Within r2SCAN+rVV10, CsAuBiAs (Cmc21) is found to have a theoretical minimum direct band gap of 0.33 eV.
Within DFT-HSE06, orthorhombic Li4ZrTiN4 (Pmm2, No. 25) is found to have a theoretical minimum direct band gap of 3.08 eV, a density ρ of 3.27 g/cc and a decomposition energy ΔEd (compound minus competing phases) of 67 meV/atom.